{"compound": "amorphous Ru₈₀P₂₀ with one Ru atom replaced by P", "system": "unweighted average over sites", "method": "r2SCAN", "remark": "not checked against measurements; a learned potential made the glass; some hops end in hardly any well; sites were chosen for an easy hop of the host's atom", "barrier to hop into a neighbouring Ru vacancy [eV]": 0.63}
{"compound": "amorphous Ru₇₀Ta₃₀ with one Ru atom replaced by B", "system": "unweighted average over sites", "method": "PBEsol on r2SCAN geometries", "remark": "not checked against measurements; a learned potential made the glass; sites were chosen for an easy hop of the host's atom", "barrier to hop into a neighbouring Ru vacancy [eV]": 0.60}